Simulation summary

When a w-AlN(0001) capacitor (Pt(111) electrodes, shorted, V = 0) (thickness = 8 cation planes, misfit strain applied to the fcc Pt electrodes, abrupt interfaces and a single domain assumed) is calculated with r²SCAN+rVV10 (remark: this method missed its lab check; an electrode reconstructed; includes any change in the interface's bonding), the Φ_n(P away from electrode) − Φ_n(P toward electrode) is 0.01 eV, the n-type SBH difference between polarization states (away from minus toward the electrode, scaled to large film thickness) is 0.01 eV and the effective screening length λ_eff is 0.000 Å.
When the reaction Al(CH2CHCH2)I* → AlI* + CH2CHCH2* on Al/Co-terminated CoAl(110) is calculated with optB88-vdW//rev-vdW-DF2 (remark: this method puts whole depositions too far uphill), the ΔE_rxn (species adsorbed separately) is -0.20 eV.
When gaseous TaF2Cl2 (name: dichlorodifluorotantalum) is calculated with PBE0-D3(BJ)//ωB97X-D3(BJ) (remark: not checked against measurements), the ionization energy without geometry relaxation is 8.25 eV, the adiabatic ionization potential is 7.35 eV, the E(neutral) − E(anion) with both at the neutral equilibrium geometry is 0.90 eV, the adiabatic electron affinity (AEA) is 1.80 eV and the VDE of the anion is 2.64 eV.
When the inward O diffusion step at the Al₃Sc(111) surface terminated by Al and Sc (weakest-bound of 9 O adatoms per supercell (10.3 atoms/nm²), from its preferred subsurface site in the top 2.15 Å to its preferred site 2.15 to 4.3 Å below the surface, others still adsorbed) is calculated with RPBE on rescaled rev-vdW-DF2 geometries (remark: not checked against measurements; the layer reconstructs the surface, and other reconstructions may be lower), the overall activation energy (no ZPE) is 1.84 eV.
We ran r²SCAN on an O atom (neighbours Ga at 1.83 Å (which has 4 O), Ga at 1.85 Å (4 O), Zn at 1.99 Å (5 O); 2.86 Å from the defect) at an O vacancy holding one H (charge +1; as H on metal; the missing O was bonded to 1 In, 2 Ga and 1 Zn; nearest metals Zn at 1.9 Å, In at 2.0 Å, Ga at 2.4 Å, Ga at 2.9 Å and Ga at 3.2 Å) in non-crystalline In–Ga–Zn oxide with [In]:[Ga]:[Zn] = 1:2:1 (remark: such values missed their lab check; a learned potential made the glass; includes a lasting rearrangement of the glass) and found that its ¹⁷O quadrupolar coupling constant C_Q is 5.62 MHz and its asymmetry parameter of the nuclear quadrupole interaction is 0.25.
When the gas-phase reaction TiCl(OMe)3 → Ti(OMe)3 + Cl is calculated with ωB97M(2)//PBE0-D3(BJ), the bond dissociation enthalpy (BDE) at 298 K is 421.1 kJ/mol.
When C at the Σ27 (115)[1-10] symmetric tilt grain boundary in fcc Cu (1.0 solute atoms/nm²) is calculated with r²SCAN (remark: this method missed its lab check; may depend on the cell's size), the impurity segregation energy at its preferred segregation site, relative to its preferred site in bulk copper (negative if bound) is -0.55 eV.
We ran LDA on ZrO₂ (Pca2₁) ((001) thin film under +3% biaxial strain) (remark: not checked against measurements) and found that its average clamped static dielectric constant is 28.1, its κ along the surface normal of the film (static, fixed strain) is 28.2, its ⟨ε_∞⟩ is 5.51, its low-frequency dielectric constant along [100], the long axis, at constant strain is 23.2, its constant-strain static dielectric constant, b-axis component is 32.9 and its ε_c at fixed strain (static, polar axis) is 28.2.
When an interstitial boron atom (Bᵢ) in YAG (YAG) (space group Ia3̄d, #230) is calculated with r²SCAN with HSE06 band edges (remark: a lower state may be missing; such peaks were too low in GaN), the luminescence peak if a centre of charge +1 captures a hole radiatively is 1.56 eV.
We ran r²SCAN on a free-standing 1.05 nm thick (110) film of RhAl (space group Pm-3m) (5 atomic layers, with 8 F atoms/nm² adsorbed in an ordered layer on the top face) (remark: this method missed its lab check on elements' work functions) and found that its electron work function W, mean of the top and bottom sides is 4.99 eV.
We ran HSE06 on interstitial C next to interstitial H in diamond cubic Si (space group Fd-3m) (in its lowest form at each charge) and found that its Ω_rel at q = 0 is 9.1 Å^3, its biaxial strain coefficient of the defect formation energy ((001) plane, tensile positive), lowest value over all orientations, charge state 0 is -159 meV/%, its biaxial strain coefficient of the defect formation energy ((001) plane, tensile positive), highest value over all orientations, charge state 0 is 98 meV/%, its strain sensitivity of the defect formation energy under [110] uniaxial tensile stress, signed minimum over orientations (q = 0) is -79 meV/% and its strain sensitivity of the defect formation energy under [110] uniaxial tensile stress, signed maximum over orientations (q = 0) is 97 meV/%.
When a Zn atom (bonded to 4 O; 3.45 Å from the defect) at an O vacancy holding one H (charge -1; as H on metal; the missing O was bonded to 2 In and 1 Zn; nearest metals Zn at 1.8 Å, In at 2.1 Å, In at 2.3 Å, In at 3.3 Å and In at 3.4 Å) in non-crystalline In–Ga–Zn oxide with [In]:[Ga]:[Zn] = 2:1:3 is calculated with r²SCAN (remark: such values missed their lab check; a learned potential made the glass; metals trap two of the electrons, and in HSE06 such forms are almost never as stable as charge +1; includes a lasting rearrangement of the glass), the zinc-67 quadrupolar coupling C_Q is -13.5 MHz and the asymmetry parameter of the nuclear quadrupole interaction is 0.64.
When an extra Ga atom in amorphous SiOₓ with x = 1.5 (charge +1, mean over cells) is calculated with DD-PBE0 on r²SCAN geometries (remark: not checked against measurements; the glass is a bond-switching model), the activation barrier for moving 10 Å from the ground-state site is 0.88 eV.
We ran optB88-vdW//rev-vdW-DF2 on the dissociation of adsorbed SiF₃ into adsorbed SiF₂ and F on Mo(110) (remark: the same calculation in rev-vdW-DF2 missed its lab check) and found that its E_TS − E_IS, with the adsorbed reactant as initial state is 0.57 eV.
When Al on Si's site in zinc-blende GeSi (space group F-43m) (ordered model, charge -1, no free-carrier scattering, 1e20 defects/cm³) is calculated with PBEsol (partly with r²SCAN force constants) + T-matrix and Boltzmann transport (remark: the same calculation in r2SCAN missed its lab check on dopants that give free carriers; the change in the bonds probably reaches beyond the atoms calculated; the real, disordered material conducts heat much less well), the κ_L (300 K, defect mass perturbation only) is 109 W/(m K) and the lattice thermal conductivity at room temperature with defect scattering from force-constant changes only is 81.1 W/(m K).
When gaseous IrMeF (name: fluoro(methyl)iridium) is calculated with ωB97M-V//ωB97X-D3(BJ) (remark: not checked against measurements; unsure, as CCSD(T) disagrees; includes a large, rough spin-orbit shift; a ground state's spin is unsure), the adiabatic electron affinity (anion optimises to a rearranged structure) is 2.06 eV.
When gaseous NClBr (name: bromochloronitrogen) is calculated with ωB97X-D3(BJ), the N–Cl interatomic distance is 1.674 Å, the N–Br interatomic distance is 1.846 Å and the angle subtended at N by Br and Cl is 111 degrees.
When the gas-phase reaction ScCl3(OMe2) → ScCl3 + Me2O is calculated with ωB97M(2)//PBE0-D3(BJ) (remark: not checked against measurements), the bond dissociation enthalpy (BDE) at 298 K is 149.9 kJ/mol.
We ran r²SCAN on HSE06 geometries on Cu on Ti's site in rutile TiO2 (space group P42/mnm) (charge +2, spin 5/2, about C1 symmetry, nucleus: O with 1 Cu at 1.97 Å and 2 Ti at 2.13 to 2.16 Å, 1.97 Å from the atom with the most spin, mean of 3 alike) (remark: a lower, rearranged state exists; in a test radical the isotropic part was over 25% off the all-electron value) and found that its isotropic ¹⁷O HFCC is -29.2 MHz and its electron–nuclear dipolar coupling constant T for ¹⁷O (A∥ = A_iso + 2T) is -21.6 MHz.
When an O atom (bonded to 1 In, 1 Ga and 1 Zn; 2.51 Å from the defect) at an O vacancy holding one H (charge -1; as H on metal; the missing O was bonded to 1 Ga and 2 Zn; nearest metals Zn at 1.8 Å, Zn at 2.5 Å, Ga at 2.7 Å, Zn at 3.4 Å and Ga at 3.8 Å) in a-InGaZnO₄ at a low density of 5.53 g/cm³ is calculated with r²SCAN (remark: such values missed their lab check; a learned potential made the glass; metals trap two of the electrons, and in HSE06 such forms are almost never as stable as charge +1), the ¹⁷O quadrupolar coupling constant C_Q is 5.56 MHz and the asymmetry parameter of the nuclear quadrupole interaction is 0.36.
We ran scalar-relativistic Hartree-Fock on an isolated O⁰–W⁰ atom pair (most stable electronic state found within the spin-unrestricted approach) (remark: unlike r2SCAN's) and found that its net number of unpaired electrons at 0.7 Å is 2, its net number of unpaired electrons at 1 Å is 2, its net number of unpaired electrons at 1.1 Å is 2, its net number of unpaired electrons at 1.2 Å is 2, its net number of unpaired electrons at 1.3 Å is 2 and its net number of unpaired electrons at 1.4 Å is 2.
We ran PBE0-D3(BJ)//ωB97X-D3(BJ) on the gas-phase dissociative ionization e⁻ + W(C2Me2)(CO)4 → W(CO)4 + MeC≡CMe⁺ + 2 e⁻ (C2Me2: 2-butyne) (remark: not checked against measurements) and found that its thermochemical threshold E_th(0 K) is 11.65 eV.
When the aqueous cleavage of the Si-Si bond of Si(SiH3)2(OH)-SiH3 (a cluster model of silicon) by water (helped by NH3) (3 further explicit waters, etchant at 1 mol/L, associative path) is calculated with ωB97M-V/SMD//B3LYP-D4 (remark: this method missed its lab check; no saddle was found, so a constrained structure stands in for it), the E_el(TS2, Si–Si breaking) − E_el(separated reactants) is 10.5 kJ/mol.
We ran RPBE on a N3≡Ga• dangling bond near the Al₂O₃/Al₀.₂₅Ga₀.₇₅N(0001) interface (0.9 Å into the Al0.25Ga0.75N from interface 1, the Ga face, (0001), of Al0.25Ga0.75N against Al2O3, total charge 0, reaction: Ga• + HF → Ga-F + H) (remark: one path at one site in one model; the released atom ends up bonded, not free; the reactants have a lower arrangement; not checked against measurements) and found that its forward energy barrier is 0.82 eV and its reaction energy ΔE_r (E_FS − E_IS) is 0.43 eV.
When heavily doped GaAs (F-43m) with 3.7% substitution of As by Si ([Si] = 8.1×10²⁰ cm⁻³) (neutral dopants on a regular lattice, r2SCAN cell of the dopant-free crystal, SOC off) is calculated with HSE06 on r²SCAN geometries (remark: not checked against measurements), the number of delocalised holes introduced per dopant is 1 and the theoretical band gap E_g of the undoped host is 1.318 eV.
We ran r²SCAN on Ge-doped tetragonal Hf₀.₅Zr₀.₅O₂ (P42/nmc) with 6.25% of the cation sites substituted (on a (001) polar-phase template at -1% epitaxial strain, in its own energetically favored orientation, one Hf₁₅Zr₁₅Ge₂O₆₄ quasirandom configuration) (remark: not checked against measurements; the tetragonal cell has distorted in this method) and found that its minimum pseudocubic lattice parameter is 4.978 Å, its intermediate pseudocubic lattice constant is 5.101 Å and its long-axis lattice parameter of the pseudocubic cell is 5.249 Å.
We ran r²SCAN+rVV10 on a restructured amorphous SiO₂ surface bearing OH groups following uptake of 4.1 HF per nm² (surface unit cell of 1.45 nm²) (remark: a rebuilt layer, which a real surface needn't reach; one patch of a glass that a learned potential made) and found that its average Bader charge on added H atoms coordinated to 1 O is 0.65 e and its average H–O bond length of added H bonded to 1 O is 0.985 Å.
We ran PBEsol ΔSCF on r²SCAN+rVV10 geometries on a C atom (bonded to 2 H and 2 C; one of 2 alike) of intact adsorbed (benzene)(1,3-cyclohexadiene)ruthenium on bare RuAl(110) (coverage 1.00 per nm²) (remark: not checked against measurements; partly dissociated, with a bond stretched by over 18%; at best metastable, as a reacted form is lower; the hole is probably overscreened in this small cell; a charge-transfer final state, so the main line may lie higher) and found that its core-level C 1s binding-energy shift (relative to C bonded to 2 H and 2 C in gaseous Ru(C6H6)(chd), after adding the adsorbate-free surface's work function) is 0.46 eV.
When atomic F adsorbed on Ni-terminated δ-Ni2Si(100) (axes b < a < c) is calculated with optB88-vdW//rev-vdW-DF2 (remark: the same calculation in rev-vdW-DF2 missed its lab check on binding energies), the harmonic Gibbs free energy of adsorption at 10 Pa and 200 °C is -3.72 eV, the harmonic Gibbs free energy of adsorption at 10 Pa and 300 °C is -3.51 eV and the harmonic Gibbs free energy of adsorption at 10 Pa and 400 °C is -3.31 eV.
We ran ωB97M-V/SMD//B3LYP-D4 on Si nitride Si-N scission by H₃PO₄ (SiF₃-NHSiH₃ cluster, aqueous phase) (associative pathway, 3 additional explicit waters, etchant concentration 1 mol/L) (remark: this method missed its lab check; ωB97M-V's Si-N barriers are far below those from measured etch rates) and found that its ΔE‡_elec(gas) contribution to ΔG‡ (25 °C) is 60.3 kJ/mol, its contribution of implicit solvation to the free energy of activation at 25 °C is 9.4 kJ/mol, its vibrational zero-point term in the activation Gibbs energy at T = 25 °C is -16.2 kJ/mol, its thermal enthalpy component of the free energy barrier at 25 °C is 4.8 kJ/mol and its ΔG‡ − ΔH‡ at 25 °C (entropic term, −TΔS‡) is -14.4 kJ/mol.
When the reaction Si-CH3 + NH3 → Si-NH2 + CH4 of one molecule with one Si-CH3 bond in amorphous porous organosilicate (SiCOH) with a 2:3 molar ratio of methyl groups to silicon (Si₂₇C₁₈O₄₅H₅₄ structural model) (at one 1.84 Å bond picked for a low transition state and for a low product, with the attacked Si bonded to 3 O and 1 C, and the leaving C to 3 H and 1 Si at angles of 111°, 111° and 111° to the bond) is calculated with transition-state theory on r²SCAN+rVV10 (remark: not checked against measurements; the glass is a bond-switching model; may be several orders of magnitude too high; no tunnelling or back reaction), the base-10 logarithm of the unimolecular rate constant in s⁻¹ for reaction of the pre-reactive complex at 25 °C is -26.8 and the log10 per-bond rate (s⁻¹, equilibrated with 1 bar of gas, 25 °C) is -27.1.
We ran r²SCAN+rVV10 on the reaction SiH2Cl2(g) → SiH2Cl* + Cl* (dissociative adsorption; SiH2Cl goes to the Ge rest atom and Cl to the Ge adatom) at an adatom and the nearest rest atom (bare Ge and bare Ge) on clean Ge(111)-2×2 with adatoms (1.66 nm² cell) (remark: not checked against measurements) and found that its pre-reaction adsorption energy, negative when bound is -0.38 eV and its reaction energy ΔE, separated reactants → product is -1.02 eV.